| Compound | Symmetry | Case | Method | Remark | Result |
|---|---|---|---|---|---|
| InAlPAs | Pm, monoclinic | - | LDA | - | m_h* (harmonic average over directions) 0.179 m0 |
| ordered GeS0.5Se0.5 | - | freestanding sheet, biaxial strain ε_∥ = +1% | PBE | - | m_h* (harmonic average over directions) 0.204 m0 |
| ordered AlP0.25As0.75 | P-4m2, tetragonal | - | PBE+D3(BJ) | - | m_h* (harmonic average over directions) 0.269 m0; G_VRH 43.20 GPa; Hill Young's modulus E_H 109.0 GPa; elastic stiffness constant C11 142.3 GPa; elastic stiffness constant C12 29.33 GPa |
| ordered AlP0.6As0.4 | I-4m2, tetragonal | - | LAK | - | m_h* (harmonic average over directions) 0.375 m0 |
| ordered Ge0.25Si0.75O2 | Cmmm, orthorhombic | +2.4% (001) biaxial strain, out-of-plane dimension fixed | PBEsol | - | m_h* (harmonic average over directions) 1.329 m0; total energy per atom referenced to zero strain 14.66 meV/atom; average in-plane normal stress (+ tensile, − compressive) 11.58 GPa |
| B6N5P | P-6m2, hexagonal | - | PBE+D3(BJ) | - | m_h* (harmonic average over directions) 0.106 m0 |
| Mg3ZnS3Se | Pmm2, orthorhombic | -1% (001) biaxial strain | WC | doubtful | m_h* (harmonic average over directions) 0.890 m0 |
| Mo4SSe7 | Pm | +2.4% uniaxial strain along [100] | rev-vdW-DF2 | - | m_h* (harmonic average over directions) 0.894 m0; total energy per atom referenced to zero strain 5.757 meV/atom; uniaxial stress σ (positive in tension) 3.643 GPa |
| Mg2CdCaS4 | Cm, monoclinic | - | r²SCAN | - | m_h* (harmonic average over directions) 1.670 m0 |
| B4N3P | Amm2, orthorhombic | - | rVV10 | doubtful | m_h* (harmonic average over directions) 0.489 m0 |
| Y2ScInN4 | I-4m2, tetragonal | +4.5% (001) biaxial strain, out-of-plane dimension fixed | PW91 | doubtful | m_h* (harmonic average over directions) 0.356 m0 |
| ordered AlP0.8As0.2 | Cm, monoclinic | - | WC | - | m_h* (harmonic average over directions) 0.363 m0 |
| Ba2ZnMoO6 | Fm-3m, cubic | - | PBEsol | doubtful | m_h* (harmonic average over directions) 0.829 m0 |
| ordered PbS0.5Te0.5 | Pm, monoclinic | - | r²SCAN | - | m_h* (harmonic average over directions) 0.177 m0 |
| BaSrHfPbO6 | Pmm2 | - | r²SCAN | doubtful | m_h* (harmonic average over directions) 1.247 m0 |
| MgCd2ZnS4 | P3m1 | +2% uniaxial strain along [1-100] | mBJ | - | m_h* (harmonic average over directions) 0.752 m0 |